r2SCAN meta-GGA gives an O atom (bonded to 4 In and 1 Zn; 2.58 Å from the defect) at an O vacancy (charge 0; the missing O was bonded to 2 In and 1 Ga; nearest metals Ga at 1.5 Å, In at 1.8 Å, In at 2.4 Å, Zn at 3.2 Å and Zn at 3.2 Å) in amorphous InGaZnO4 quenched at 3 K/ps (remark: not checked against measurements; a learned potential made the glass; with the core hole its sign may differ) an O 1s binding energy shift in the initial-state approximation, relative to the O mean in the pristine film of 0.14 eV and an O 1s binding energy shift in the initial-state approximation, relative to the same atom without the defect of 0.12 eV.